YTiNi intermetallic (Pnma, #62) was studied in r²SCAN, where its electronic DOS in a window of about ±0.4 eV centered on the Fermi energy equals 0.906 states/eV per atom, its isotropic shear modulus μ (Hill approximation) equals 22.98 GPa, its VRH Young's modulus equals 63.63 GPa, its ν_H equals 0.384, its polycrystalline longitudinal sound velocity equals 4.638 km/s and its shear sound speed (polycrystalline) equals 2.011 km/s.
Within HSE, LaOsAl4 (Pmma) is found to have an electronic DOS in a window of about ±0.4 eV centered on the Fermi energy of 0.321 states/eV per atom.
Within GGA-PBEsol, Nb₄Mo₈IrRh₃ intermetallic (Cm, #8) is found to have an electronic DOS in a window of about ±0.4 eV centered on the Fermi energy of 1.089 states/eV per atom.
Within HSE12, Lu3Si (Pm-3m) is found to have an electronic DOS in a window of about ±0.4 eV centered on the Fermi energy of 0.815 states/eV per atom.
Ba6ScPbO2 (I4/mmm) was studied in GGA-PBEsol, where its electronic DOS in a window of about ±0.4 eV centered on the Fermi energy equals 1.070 states/eV per atom.
Within GGA-PBEsol, HfZr₂Hg₃ intermetallic (I4/mmm, #139) (remark: doubtful: the average over energy may be far from the value at the Fermi level itself, and can even change the other way) is found to have an electronic DOS in a window of about ±0.4 eV centered on the Fermi energy of 0.769 states/eV per atom.
Lu2Co3NiSi4 (I212121) was studied in GGA-PBEsol, where its electronic DOS in a window of about ±0.4 eV centered on the Fermi energy equals 0.640 states/eV per atom and its energy relative to the ordered C222 structure equals 2.336 meV/atom.
Within TASK, LaNbVSi₂C (P4/mmm, #123) (under 15 GPa) is found to have an electronic DOS in a window of about ±0.4 eV centered on the Fermi energy of 0.459 states/eV per atom.